Simulation summary

compound  case  functional  remark  result
monoclinic O₂Zr  point defect Mo_Zr, lowest-energy structure taken separately for each charge  HSE06  not checked against measurements  relaxation volume (charge +1, Fermi level at the valence band top) -4.8 Å³; relaxation volume (charge +1, Fermi level at the conduction band bottom) -5.4 Å³
a-SiOₓ (x = 1.75, Si₄₀O₇₀ model)  reaction Si-O + HCl → Si-Cl + H-O of one molecule with one Si-O bond, cleavage of one 1.65 Å bond selected for a low-lying TS, attacked Si coordinated to 3 O and 1 Si, departing O to 2 Si, bond angle 135° at that O  r2SCAN+rVV10  this method missed its lab check on reaction energies; the glass is a bond-switching model  reaction energy (from the free gas and the empty glass, negative if favourable) -0.24 eV
the gas-phase protolysis SiF(CH3)3 + HF → SiF2(CH3)2 + CH4  -  PW6B95-D3(BJ)//ωB97X-D3(BJ)  the same calculation in ωB97M-V missed its lab check on activation energies  activation enthalpy at 298 K (from separated reactants, singlet path) 117.8 kJ/mol
otherwise H-covered Si(110)  band of the umbrella of GeH3 bonded to Ge (mixed with the umbrella of GeH3 bonded to Si; one mode per cell) at the reacting site after the step Ge2H6(g) → GeH3* + GeH3* (at two bonded surface atoms (bare Si and bare Ge)), 1.3 nm² cell  rev-vdW-DF2  not checked against measurements; the product may have lower forms  infrared intensity (per cell, field normal to the surface) 8.0 km/mol
reactant complex (RC) for the ligand-exchange reaction InF₃ + Ga(CH₃)₃ → In(CH₃)F₂ + Ga(CH₃)₂F in the gas phase  multiplicity = 1  ωB97X-D3(BJ)  -  entropy at 298 K and 1 bar relative to the separated reactants -140.5 J/(mol K); total Hirshfeld charge on the first reactant's atoms -0.28 e
hydrolysis of the Nb–O bond in the Nb₂O₅ cluster model NbO(OH)₂-ONbO(OH)₂ by H2O in aqueous solution  hydrolysis in pure water, 3 additional explicit water molecules  ωB97M-V/SMD//B3LYP-D4  this method missed its lab check; the change with temperature is unreliable; the metal has fewer neighbors than in many solids, so may react far more easily than its film; the metal may hold too few waters; ωB97M-V's barriers on metals are below measured ones; forms with a further bridge, which can be much lower, were left out  Gibbs energy barrier at 80 °C (largest rise from the reactants or any minimum reached first) 43.7 kJ/mol; log10 of the Eyring rate per bond in s⁻¹ (80 °C, in pure water) 6.4; Gibbs energy barrier at 160 °C (largest rise from the reactants or any minimum reached first) 45.9 kJ/mol; log10 of the Eyring rate per bond in s⁻¹ (160 °C, in pure water) 7.4
a Si dangling bond (backed by three C) near the interface of SiO2 on the polar faces of 4H-SiC  0.8 Å into the 4H-SiC from interface 1, the Si face, (0001), of 4H-SiC against SiO2, total charge 0, reaction: Si-F + H2O → Si-OH + HF  HSE06 + transition-state theory with a kT/h prefactor  one path at one site in one model; the bonds that change differ from those named; not checked against measurements  log10 of the zero-point-corrected forward rate per second (at 125 °C) -20.0; log10 of the zero-point-corrected forward rate per second (at 400 °C) -6.3; log10 of the zero-point-corrected reverse rate per second (at 125 °C) -15.4; log10 of the zero-point-corrected reverse rate per second (at 400 °C) -3.6
2H-S₂W  (N_S + N_S) complex, 2H polytype, at the measured lattice, charge 0, Cs symmetry, local vibrational mode: the 2nd highest of 8, shared by the defect's N and N  RPBE  -  harmonic wavenumber 598 cm-1